r2SCAN+U run on Mg₃MnO₂(BO₃)₂ (C2/m), (111) surface, outermost layer O, subsurface a half-occupied layer of Mg₂B₂, O, O, O and MgMn finished: position of filled surface states above the valence band edge = 0.54 eV, surface LUMO depth below the bulk conduction band minimum = 0.21 eV, directionally averaged tensile surface stress = 0.5 N/m
r2SCAN run on Cd₂P₂O₇ (P-1), (011) surface, outermost layer a half-occupied layer of O, subsurface Cd finished: position of filled surface states above the valence band edge = 0.23 eV, directionally averaged tensile surface stress = 1.4 N/m
r2SCAN+U run on Co₃Cr₄(PO₄)₆ (P-1), (001) surface, outermost layer O, subsurface Cr, O and P finished: position of filled surface states above the valence band edge = 0.19 eV, surface LUMO depth below the bulk conduction band minimum = 0.29 eV, directionally averaged tensile surface stress = 0.0 N/m
r2SCAN run on BaCu(SeO₃)₂ (C2/c), (100) surface, outermost layer O, subsurface Se finished: position of filled surface states above the valence band edge = 0.14 eV, directionally averaged tensile surface stress = 0.3 N/m
r2SCAN+U run on Fe₂(SeO₃)₃ (P6₃/m), (10-11) surface, outermost layer O, subsurface Se finished: position of filled surface states above the valence band edge = 0.10 eV, directionally averaged tensile surface stress = 0.5 N/m
r2SCAN run on RuSeS (P2₁3), (100) surface, outermost layer SeS, subsurface Ru finished: position of filled surface states above the valence band edge = 0.21 eV, directionally averaged tensile surface stress = 0.2 N/m
r2SCAN run on Sr2IrO5 (Pnma), (100) surface, ending in SrO2 (out of SrIrO2) over O, Ir (out of SrIrO2) and O finished: position of filled surface states above the valence band edge = 0.60 eV, directionally averaged tensile surface stress = 0.4 N/m
r2SCAN run on Ca₂TiO₄ (calcium titanium oxide) (Pnma), (010) surface, outermost layer a half-occupied layer of Ca, subsurface O finished: position of filled surface states above the valence band edge = 0.48 eV, surface LUMO depth below the bulk conduction band minimum = 0.50 eV, directionally averaged tensile surface stress = 0.8 N/m